{"formula": "NiSi2", "sg": "Fm-3m", "case": "+3.6% biaxial strain in the (111) plane, other dimensions held", "xc": "GFN1-xTB (tight binding)", "remark": "without LO-TO splitting", "maximum zone-center phonon frequency (no LO-TO splitting) [cm^-1]": 158}
{"formula": "MgIn2SiO6", "sg": "R-3", "xc": "LDA", "static relative permittivity": 22.6}
{"formula": "Sc2Au2CdCu", "sg": "I4/mmm", "xc": "PET-MAD-S 1.6 (machine-learned potential)", "cell volume per atom [Å^3/atom]": 18.2}
{"formula": "YLaO3", "sg": "R32", "xc": "r²SCAN+D3(BJ)-ATM", "calculated smallest valence-to-conduction band gap at the same k-point [eV]": 4.741}
{"formula": "BaSrZn2SiAl", "sg": "P3m1", "xc": "vdW-DF2", "cell volume per atom [Å^3/atom]": 28.9}
{"formula": "In3GaN2As2", "sg": "P3m1", "xc": "PBEsol", "calculated bandgap energy [eV]": 0.00}
{"formula": "Ba2CaGeTe4", "sg": "P2/m", "case": "on the lattice of Ba2CaSnTe4", "xc": "PBEsol", "remark": "without LO-TO splitting", "maximum zone-center phonon frequency (no LO-TO splitting) [cm^-1]": 171}
{"formula": "Fe2Co3Ni", "sg": "P4mm", "xc": "PBEsol", "lowest q = 0 optical phonon frequency ν_opt (minus sign if imaginary) [cm^-1]": 101.6}
{"formula": "In6NP4As", "sg": "P3m1", "case": "at 2 gigapascals", "xc": "optPBE-vdW", "lowest q = 0 optical phonon frequency ν_opt (minus sign if imaginary) [cm^-1]": 29.86}
{"formula": "Sc4Zr2Pd5Pt", "sg": "C2/m", "xc": "r²SCAN", "calculated bandgap energy [eV]": 0.00}
{"formula": "Sr2Zn2Al", "sg": "Immm", "xc": "optB86b-vdW", "remark": "doubtful: it includes the strain energy of another functional's geometry", "enthalpy of formation [eV per atom]": -0.27}
{"formula": "C15 TaV2", "sg": "Fd-3m", "case": "+1.6% biaxial strain in the (111) plane", "xc": "SCAN+rVV10", "calculated bandgap energy [eV]": 0.00, "measured": "unstrained TaV2 (C-15, Fd-3m): band gap = 0 eV (a metal, no gap)"}